Hf3Ta2Si3N (10-10) [P63/mcm] was studied in r²SCAN, where its surface energy σ equals 2.4 J m-2. Within HSE06, Bi16Ge3Si9O47(O2) [P1] is found to have a calculated band gap in the presence of spin-orbit coupling of 4.49 eV, a D_calc of 6.66 g cm⁻³ and an E_compound − E_competing phases of 26 meV atom⁻¹. Cr5S9 [R-3m] was studied in r²SCAN, where its average volume per atom equals 18 Å³ per atom. Tm3Ni6Zn2 [Im-3m] was studied in r²SCAN, where its formation energy equals -0.5 eV per atom. Na7Li [P4/mmm] was studied in r²SCAN, where its elastic shear modulus equals 3 GPa and its Young's modulus equals 8 GPa. Within r2SCAN+rVV10, Li3CuO3 (001) [P42/mnm] is found to have a surface energy σ of 0.9 J m-2. Within DD-RSH-CAM with spin-orbit coupling, GaAlO3 [R3c] is found to have a calculated minimum direct energy gap less the fundamental gap with the dielectric-dependent range-separated hybrid DD-RSH-CAM of 0.07 eV. Within HSE06, MgHfSe3 [Fddd] is found to have a calculated band gap Eg of 1.8 eV. Within r²SCAN, Be4ThN4 [I422] is found to have a D_calc of 5.36 g cm⁻³, an E_compound − E_competing phases of 303 meV atom⁻¹ and an atomisation energy per atom of 5.54 eV per atom. Within PBEsol, BaCaPd3PtTl2In2 (11-2) [Pm] is found to have a surface energy σ of 0.7 J m-2. MgAl2GeN4 [I-42m] was studied in HSE06, where its calculated band gap Eg equals 4.7 eV. Na12Nb4O15(O2) [Cm] was studied in r²SCAN, where its separation between the STH level and the top of the valence band equals 2.54 eV and its hole self-trapping energy equals 1.28 eV. Within r2SCAN+U, GdLuFe15Si15O48 [P1] is found to have an average volume per atom of 11 Å³ per atom. Cs2La4Y2Ge5Se7 [P1] was studied in PBEsol, where its average volume per atom equals 31 Å³ per atom. Ti18O17N13 (031) [Amm2] (slab: large) was studied in r²SCAN, where its Ead of F using r²SCAN equals 0.39 eV. Within r2SCAN+U, Mg14FeCrO16 [Pmmm] is found to have a surface oxygen vacancy formation energy of 5.91 eV.